DFT results

HSE06 ΔSCF gives an Al atom (bonded to 5 O at 1.84 to 2.12 Å and 1 As at 2.73 Å; bonded to the added O; 1.4 Å into the amorphous Al2O3 from the interface) at an As dangling bond (backed by one Al, one Ga and one In) with added OH (charge -1; spin moment 1 μB; 0.1 Å into the In0.5Ga0.5As from the interface) in a stack of Al$_{2}$O$_{3}$ on the As-terminated (001) face of In$_{0.5}$Ga$_{0.5}$As (remark: atoms' shifts narrowly missed their lab check; one small model of the interface; the alloy is an ordered stand-in; the mean of any spin-split line; the passivant doesn't stay bonded at the defect; the defect has rebonded away from its first site; the frozen core made Al's shifts 12% off in test molecules) an Al 2p core-electron binding energy shift (ΔCEBE), zeroed at the interior average of the amorphous Al$_{2}$O$_{3}$ film without the defect of -0.77 eV.
r²SCAN on HSE06 geometries gives the P$_{Si}$–B$_{Si}$ center in zircon-type hafnium silicate (charge +1, spin 1/2, about Cs symmetry, nucleus: O with 1 B at 1.62 Å and 2 Hf at 2.32 to 2.36 Å, with the most spin) (remark: in a test radical the isotropic part was over 25% off the all-electron value) a Fermi contact hyperfine coupling a$_{iso}$ of ¹⁷O of -95.5 MHz and an axial component of the ¹⁷O hyperfine tensor, (A∥ − A$_{iso}$)/2 of -114 MHz.